First-principles data

Ta-V-Mn compound Ta2VMn3 (P4/mmm)
functional: r2SCAN
absolute value of the nuclear quadrupole coupling constant of vanadium: 1.45 MHz
highest NQR transition frequency for V: 0.310 MHz